the CaF2(111) (Fm-3m)/HfSiO4(100) (I4_1/amd) interface was studied in r2SCAN+rVV10 with HSE06 band edges, where its valence offset (film less substrate) equals -1.19 eV and its conduction offset (film less substrate) equals 1.01 eV.
the Ge(100) (Fd-3m)/SrHfO3(010) (Pnma) interface was studied in r2SCAN+rVV10 with HSE06 band edges, where its valence offset (film less substrate) equals 4.31 eV and its conduction offset (film less substrate) equals -0.761 eV. Experiment gives the interface of SrHfO3 with Ge a valence band offset of 3.27 eV (Ge's edge is the higher).